With r2SCAN+SOC, we obtain for YPdAl2 (space group Cmcm) an atomic volume of 19 Å3/atom.
Calculations on Nb2N (diniobium nitride) (space group P63/mmc, hexagonal) with HSE06 hybrid DFT yield an atomic volume of 13 Å3/atom.
Calculations on spinel nickel germanate with r2SCAN meta-GGA yield an atomic volume of 10 Å3/atom.
With DFT (PBEsol), we obtain for Zr4Ta4SiGe3 (space group I4mm) an atomic volume of 18 Å3/atom.